DFT results

According to r²SCAN, tetragonal Li₂TlAsS₄ in I4̄2m, no. 121 has a formation energy of -0.8 eV/atom. According to r²SCAN, Ni2Co3RuSi4 in P2/m has a formation energy of -0.4 eV/atom. At the PET-OMat-S (machine-learned potential) level, TaNb2W5 in Cmcm shows a formation energy of -0.1 eV/atom. At the PET-OMat-S (machine-learned potential) level, tetragonal TaSn₂ in I4/mcm, no. 140 shows a formation energy of 0.0 eV/atom. According to r²SCAN, tetragonal TiPt₈ in I4/mmm, no. 139 has a formation energy of -0.5 eV/atom. According to r²SCAN, orthorhombic Ca₂Ni₄AlGa₃ in C222, no. 21 (remark: doubtful: it includes the strain energy of another functional's geometry) has a formation energy of -0.4 eV/atom. According to AM05, tetragonal Au₂Cu₃ in I4/mmm, no. 139 (remark: doubtful: it includes the strain energy of another functional's geometry) has a formation energy of 0.0 eV/atom. At the r²SCAN+D3(BJ)-ATM+SOC level, trigonal TaMo₅ in P3̄m1, no. 164 (remark: doubtful: it includes the strain energy of another functional's geometry) shows a formation energy of -0.1 eV/atom. At the PBEsol level, Fe2Pt3 in Fdd2 shows a formation energy of -0.1 eV/atom. At the PBEsol level, tetragonal Mg₃AgCu₂ in P4/mmm, no. 123 shows a formation energy of -0.1 eV/atom. At the HSE06 level, cubic MoAl in Fd3̄m, no. 227 (remark: doubtful: it includes the strain energy of another functional's geometry) shows a formation energy of -0.2 eV/atom. At the HSE06 level, monoclinic Mg₄Pd₅Au₄ in C2/m, no. 12 shows a formation energy of -0.6 eV/atom. According to PBEsol, trigonal SnSi₃O₈ in P3, no. 143 has a formation energy of -2.4 eV/atom. At the PBEsol level, monoclinic Ag₄Hg₂Sn₂Se₃STe₄ in Cm, no. 8 shows a formation energy of -0.1 eV/atom. At the HSE06 level, monoclinic Sr₂IrCd₂ in C2/m, no. 12 shows a formation energy of -0.2 eV/atom. According to rVV10, a two-dimensional crystal of monoclinic VPtS₂Se₂ in C2/m, no. 12 (1 monolayer) has a formation energy of -0.5 eV/atom. At the optB88-vdW level, Ir3Ga2Al in P4/mmm (remark: doubtful: it includes the strain energy of another functional's geometry) shows a formation energy of -0.5 eV/atom. According to HSE06, tetragonal YScVAsO₈ in I4̄m2, no. 119 has a formation energy of -2.8 eV/atom. At the PET-OMat-S+D3(BJ) (machine-learned potential) level, monoclinic In₄S₃Se₃ in Pm, no. 6 shows a formation energy of -0.5 eV/atom. At the PBEsol level, tetragonal AlBSb₂ in I4̄2d, no. 122 shows a formation energy of 0.4 eV/atom. At the r²SCAN+D3(BJ) level, orthorhombic TiVO₄ in C222₁, no. 20 (remark: doubtful: it includes the strain energy of another functional's geometry) shows a formation energy of -2.9 eV/atom. At the PBEsol level, monoclinic ZnCdHg₂Te₄ in Cm, no. 8 shows a formation energy of -0.2 eV/atom. According to vdW-DF3-opt2, triclinic C₁₄N₂H₆SeS in P1, no. 1 has a formation energy of 0.1 eV/atom. At the r²SCAN+D3(BJ)-ATM level, trigonal BaZrNb₂O₈ in P3̄m1, no. 164 shows a formation energy of -3.2 eV/atom.